Compound, Space group, System, Method, Result
TaNbC, P3m1, "W at the Nb position (W_Nb), on 1 of 9 sublattice sites", DFT-r2SCAN, substitution energy 0.78 eV
IrNiSi2, Pmc21, "(010) surface, 12.0 Å film", DFT-PBE, surface energy per unit area 2.58 J/m^2
Hf6FeGa2, P-62m, "neutral Ga antisite on the Hf site (Ga_Hf) (13-fold site), supercell of 27 atoms", AM05, electronic DOS in a window of about ±0.4 eV centered on the Fermi energy 0.908 states/eV per atom
Ir2PtCu2Al3, Cmm2, "Zn at the Pt position (Zn_Pt), on 1 of 4 sublattice sites", MACE-MPA-0 (machine-learned potential), substitution energy 0.16 eV